RPBE predicts that a single Sn adatom on bare C54-TiSi2(001) (non-reacted adsorption configuration) (remark: the same calculation in r2SCAN+rVV10 missed its lab check; the thin slab distorts; the surface is metastable, as it has a lower form) has a binding energy against the free atom (positive if bound) of 3.32 eV.
PBEsol gives a single Sn adatom on Si(111), with one H on each top Si atom (unreacted with the surface) (remark: the same calculation in r2SCAN+rVV10 missed its lab check; the intact adatom is only metastable; the program warned about an electronic state) a binding energy against the free atom (positive if bound) of 1.11 eV.
r²SCAN+rVV10 predicts that a single Mg adatom on Al(111) (unreacted with the surface) (remark: this method missed its lab check) has a binding energy against the free atom (positive if bound) of 1.23 eV.
r²SCAN+rVV10 gives a single Ni adatom on bare Ge(100), with buckled dimers (p(2×2)) (including any reaction with the surface) (remark: this method missed its lab check; an atom lies within the surface; it reacts with the surface, and a lower structure may well be missing) a binding energy against the free atom (positive if bound) of 4.80 eV.
PBEsol gives an adsorbed Nb monomer on ML 1T-HfS₂ (non-reacted adsorption configuration) (remark: the same calculation in r2SCAN+rVV10 missed its lab check; the program warned about an electronic state) a binding energy against the free atom (positive if bound) of 5.79 eV.
r²SCAN+rVV10 gives a single Sb adatom on bare RuAl(110) (unreacted with the surface) (remark: this method missed its lab check; the program warned about an electronic state; the slab's magnetism may be an artefact) a binding energy against the free atom (positive if bound) of 4.35 eV.
r²SCAN+rVV10 predicts that a single Sb adatom on Mo(110), with half a layer of O in threefold hollows (2×1) (including any reaction with the surface) (remark: this method missed its lab check; it reacts with the surface, and a lower structure may well be missing) has a binding energy against the free atom (positive if bound) of 3.31 eV.
r²SCAN+rVV10 gives a single Rh adatom on bare monoclinic WO3(001) (unreacted with the surface) (remark: this method missed its lab check) a binding energy against the free atom (positive if bound) of 3.49 eV.
RPBE predicts that a single adsorbed niobium atom on bare (0001)-oriented theta-TaN terminated by its tantalum plane (non-reacted adsorption configuration) (remark: the same calculation in r2SCAN+rVV10 missed its lab check) has a binding energy against the free atom (positive if bound) of 5.60 eV.